First-principles data

At the WC level, PtPdNi4 (space group F-43m) shows a near-Fermi-level density of states (DOS, window half-width ≈ 0.4 eV) of 1.724 states/eV per atom, a degree of spin polarisation around EF of -52.49 % and a largest local magnetic moment (spin contribution) of 0.694 Bohr magnetons.

At the LDA level, CrS₂ (space group No. 205) shows a near-Fermi-level density of states (DOS, window half-width ≈ 0.4 eV) of 0.360 states/eV per atom, a degree of spin polarisation around EF of -55.78 % and a largest local magnetic moment (spin contribution) of 2.171 Bohr magnetons.

According to LDA, In₄AuAs₅ (space group No. 44) has a near-Fermi-level density of states (DOS, window half-width ≈ 0.4 eV) of 0.404 states/eV per atom.

According to r2SCAN, ordered In₀.₅Al₁.₅BAs₃ (space group No. 156) (cell parameters taken from InAl₃B₂P₆) has a near-Fermi-level density of states (DOS, window half-width ≈ 0.4 eV) of 0.069 states/eV per atom.

At the MS2 level, Cu₃Ni₃Sn₂ (space group No. 69) shows a near-Fermi-level density of states (DOS, window half-width ≈ 0.4 eV) of 0.500 states/eV per atom.

At the rev-vdW-DF2 level, Ti₃CoIr₂Al₆ (space group No. 65) (pressurized to 5 GPa) shows a near-Fermi-level density of states (DOS, window half-width ≈ 0.4 eV) of 0.644 states/eV per atom.

At the rMS-RPBEl level, Be4TeO3 (space group P-43m) shows a near-Fermi-level density of states (DOS, window half-width ≈ 0.4 eV) of 0.140 states/eV per atom.

At the r2SCAN+rVV10 level, L12 VRh₃ shows a near-Fermi-level density of states (DOS, window half-width ≈ 0.4 eV) of 0.666 states/eV per atom.

According to r2SCAN, W₃S₈O (space group No. 65) (pressurized to 8 GPa) has a near-Fermi-level density of states (DOS, window half-width ≈ 0.4 eV) of 0.476 states/eV per atom.

According to r2SCAN, MnMo3Co4 (space group I4/mmm) has a near-Fermi-level density of states (DOS, window half-width ≈ 0.4 eV) of 0.836 states/eV per atom, a degree of spin polarisation around EF of 10.23 % and a largest local magnetic moment (spin contribution) of 2.855 Bohr magnetons.

According to HSE06, Pt₄AgTi₄Cu (space group No. 25) has a near-Fermi-level density of states (DOS, window half-width ≈ 0.4 eV) of 0.645 states/eV per atom.

According to optPBE-vdW, BaAg₃Pb (space group No. 42) has a near-Fermi-level density of states (DOS, window half-width ≈ 0.4 eV) of 0.484 states/eV per atom.

At the r2SCAN level, Lu₁₀CuAu (space group No. 139) (-1.2% uniaxial strain parallel to [001]) shows a near-Fermi-level density of states (DOS, window half-width ≈ 0.4 eV) of 1.214 states/eV per atom, a strain energy Es of 0.891 meV atom⁻¹ and an axial stress under uniaxial loading (tensile positive) of -0.820 GPa.

At the LDA level, CaZnSi (space group No. 63) shows a near-Fermi-level density of states (DOS, window half-width ≈ 0.4 eV) of 0.295 states/eV per atom.

According to HSE06+D3(BJ), ordered SnS₁.₂₅Te₀.₇₅ (space group No. 156) has a near-Fermi-level density of states (DOS, window half-width ≈ 0.4 eV) of 0.231 states/eV per atom.

At the PBEsol level, B₅Al₃P₅As₃ (space group No. 156) shows a near-Fermi-level density of states (DOS, window half-width ≈ 0.4 eV) of 0.117 states/eV per atom, a Hill shear modulus of 68.72 GPa, an E_VRH of 171.1 GPa, an elastic tensor component C11 of 201.8 GPa, an elastic tensor component C12 of 61.68 GPa and an elastic tensor component C13 of 44.83 GPa.

At the WC level, Ni₂CuIn (space group No. 123) shows a near-Fermi-level density of states (DOS, window half-width ≈ 0.4 eV) of 0.496 states/eV per atom.

At the r2SCAN+D3(BJ)-ATM+SOC level, GeP₂ (space group No. 205) shows a near-Fermi-level density of states (DOS, window half-width ≈ 0.4 eV) of 0.213 states/eV per atom.

According to vdW-DF-cx, In4Bi3N (space group P-43m) has a near-Fermi-level density of states (DOS, window half-width ≈ 0.4 eV) of 0.493 states/eV per atom.

According to r2SCAN, Mg₂NbO₃ (space group No. 12) has a near-Fermi-level density of states (DOS, window half-width ≈ 0.4 eV) of 0.325 states/eV per atom and a highest Gamma-point phonon wavenumber of the calculated cell of 571.2 cm⁻¹.

At the LDA level, ordered Sn₀.₃₇₅Si₀.₁₂₅Ge₀.₅ (space group No. 215) shows a near-Fermi-level density of states (DOS, window half-width ≈ 0.4 eV) of 0.069 states/eV per atom, a highest Gamma-point phonon wavenumber of the calculated cell of 349.1 cm⁻¹ and an alloy formation enthalpy from the F4̄3m parent compounds SiGe and SnGe of 27.67 meV atom⁻¹.

According to HISS, Ta₃Fe₃Ni₃AlGa₂ (space group No. 44) has a near-Fermi-level density of states (DOS, window half-width ≈ 0.4 eV) of 0.167 states/eV per atom, a degree of spin polarisation around EF of 57.98 % and a largest local magnetic moment (spin contribution) of 1.791 Bohr magnetons.

At the HSE06 level, Sr2Zn4AlGaGe2 (space group Amm2) shows a near-Fermi-level density of states (DOS, window half-width ≈ 0.4 eV) of 0.197 states/eV per atom, a highest Gamma-point phonon wavenumber of the calculated cell of 322.3 cm⁻¹ and an alloy formation enthalpy from the I4mm parent compounds SrZn₂GaGe and SrZn₂AlGe of 1.263 meV atom⁻¹.

At the r2SCAN level, C11b TaNi₂ shows a near-Fermi-level density of states (DOS, window half-width ≈ 0.4 eV) of 0.425 states/eV per atom and a highest Gamma-point phonon wavenumber of the calculated cell of 258.6 cm⁻¹.

According to AM05, Ca₄Rh₂NiPdZn₂ (space group No. 8) has a near-Fermi-level density of states (DOS, window half-width ≈ 0.4 eV) of 0.482 states/eV per atom.

At the rVV10 level, TiMo₃Se₂Te₆ (space group No. 156) (-1% uniaxial strain parallel to [11̄00]) shows a near-Fermi-level density of states (DOS, window half-width ≈ 0.4 eV) of 0.345 states/eV per atom, a strain energy Es of 0.800 meV atom⁻¹ and an axial stress under uniaxial loading (tensile positive) of -0.968 GPa.

According to r2SCAN, HfMoS₄ (space group No. 15) has a near-Fermi-level density of states (DOS, window half-width ≈ 0.4 eV) of 0.431 states/eV per atom.

At the r2SCAN level, AlCo6P4 (space group P-6m2) shows a near-Fermi-level density of states (DOS, window half-width ≈ 0.4 eV) of 0.575 states/eV per atom.

According to HSE06, LaLuAg₂Cu₂Zn₆ (space group No. 44) (+1.6% equibiaxial strain in (010)) has a near-Fermi-level density of states (DOS, window half-width ≈ 0.4 eV) of 0.417 states/eV per atom, a strain energy Es of 3.745 meV atom⁻¹ and an average in-plane stress (tensile positive) of 1.975 GPa.

At the SCAN+rVV10 level, ordered RuRh₂In₂.₅Ga₀.₅ (space group No. 107) (+1% uniaxial strain parallel to [110]) shows a near-Fermi-level density of states (DOS, window half-width ≈ 0.4 eV) of 0.378 states/eV per atom.

According to r2SCAN, ordered Sr₀.₇₅Ca₀.₂₅AuSb (space group No. 42) has a near-Fermi-level density of states (DOS, window half-width ≈ 0.4 eV) of 0.222 states/eV per atom and a highest Gamma-point phonon wavenumber of the calculated cell of 176.3 cm⁻¹.

According to PBEsol, In6GaSb7 (space group R3m) has a near-Fermi-level density of states (DOS, window half-width ≈ 0.4 eV) of 0.071 states/eV per atom, a Hill shear modulus of 21.37 GPa, an E_VRH of 55.13 GPa, an elastic tensor component C11 of 75.63 GPa, an elastic tensor component C12 of 29.56 GPa and an elastic tensor component C13 of 25.25 GPa.